Formula  Space group  Method  Magnetic moment [μB per atom]
SrCa2SnTe4  R-3m  r2SCAN+rVV10  0.00